Calculated properties

compound & symmetry & functional & result \\
\hline
Ti$_3$NiTe$_6$ & R-3 & r2SCAN meta-GGA & magnetisation 0.007 T; spin polarisation at Fermi level 52 % \\
PuPaCa$_2$O$_8$ & Cmmm & r2SCAN meta-GGA & magnetisation 0.065 T \\
PtRuNiTi & Pmmm & r2SCAN meta-GGA & magnetisation 0.13 T; spin polarisation at Fermi level -1 % \\
Pu$_3$RbO$_9$ & P-1 & r2SCAN+U & magnetisation 0.35 T; spin polarisation at Fermi level 100 % \\
GaIrCoV & F-43m & r2SCAN meta-GGA & magnetisation 0.45 T; spin polarisation at Fermi level 93 % \\
Li4Ag3CaF12 & Im-3 & r2SCAN meta-GGA & magnetisation 0.16 T \\
Ba8RhIn2 & C2/m & r2SCAN meta-GGA & magnetisation 0.056 T; spin polarisation at Fermi level -13 % \\
TiBi$_2$K$_3$Te$_6$ & C2/m & r2SCAN+rVV10 & magnetisation 0.028 T \\
GaPtMnV & F-43m & r2SCAN meta-GGA & magnetisation 0.24 T; spin polarisation at Fermi level 55 % \\
Cr$_3$Cu$_3$Li$_4$Sb$_2$O$_{16}$ & Cm & r2SCAN+U & magnetisation 0.12 T; spin polarisation at Fermi level 100 % \\
Al$_8$Fe$_4$Lu & I4/mmm & r2SCAN meta-GGA & magnetisation 0.43 T; spin polarisation at Fermi level -45 % \\
FeMn$_3$Ca$_2$Sr$_2$O$_{12}$ & Pm & r2SCAN+U & magnetisation 0.38 T; spin polarisation at Fermi level 88 % \\
ordered Hf$_{0.25}$Ti$_{0.75}$Mn & P4/mmm & r2SCAN meta-GGA & magnetisation 0.60 T; spin polarisation at Fermi level -55 % \\
Cu$_2$Pt$_4$Pd$_3$ & C2/m & r2SCAN meta-GGA & magnetisation 0.049 T; spin polarisation at Fermi level -8 % \\
MnFe3 & Pmm2 & r2SCAN meta-GGA & magnetisation 2.75 T; spin polarisation at Fermi level -55 % \\
PbNa$_5$O$_5$ & C2/m & r2SCAN meta-GGA & magnetisation 0.076 T; spin polarisation at Fermi level -100 % \\
Pd$_8$Ir & I4/mmm & r2SCAN meta-GGA & magnetisation 0.38 T; spin polarisation at Fermi level -50 % \\
Sn$_4$Ti$_6$Sc & R-3m & r2SCAN meta-GGA & magnetisation 0.34 T; spin polarisation at Fermi level -45 % \\
Rb4SrPu3O12 & Im-3m & r2SCAN+U & magnetisation 0.21 T \\
Ce3Re2N6 & I4/mmm & r2SCAN meta-GGA & magnetisation 0.11 T; spin polarisation at Fermi level 68 % \\
TaCr$_2$Na$_2$Se$_6$ & C2/m & r2SCAN meta-GGA & magnetisation 0.32 T \\
Fe$_2$Ta$_4$N & Fd-3m & r2SCAN meta-GGA & magnetisation 0.54 T; spin polarisation at Fermi level 4 % \\
Mn$_4$Rb$_3$F$_{12}$ & Im-3m & r2SCAN+U & magnetisation 0.77 T; spin polarisation at Fermi level 100 % \\
SnFe$_5$ & C2/m & r2SCAN meta-GGA & magnetisation 1.92 T; spin polarisation at Fermi level -28 % \\
V$_3$Nb$_3$Li$_4$Sb$_2$O$_{16}$ & Cm & r2SCAN+U & magnetisation 0.070 T \\
Fe$_4$CuSr$_{10}$O$_{20}$ & I4/m & r2SCAN+U & magnetisation 0.33 T; spin polarisation at Fermi level 100 % \\
CaCo6Sb4 & P-6m2 & r2SCAN meta-GGA & magnetisation 0.42 T; spin polarisation at Fermi level -14 % \\
La6CoPd2 & P21/c & r2SCAN meta-GGA & magnetisation 0.046 T; spin polarisation at Fermi level -11 % \\
Ti$_4$LaCa$_3$O$_{12}$ & Pm & r2SCAN+U & magnetisation 0.051 T; spin polarisation at Fermi level 97 % \\
NbNpBa$_2$O$_6$ & C2/m & r2SCAN meta-GGA & magnetisation 0.30 T; spin polarisation at Fermi level 100 % \\
K3Zn2O4 & C2/c & r2SCAN meta-GGA & magnetisation 0.080 T; spin polarisation at Fermi level -99 % \\
Rh$_3$Ag$_2$O$_8$ & C2/m & r2SCAN meta-GGA & magnetisation 0.067 T; spin polarisation at Fermi level -43 % \\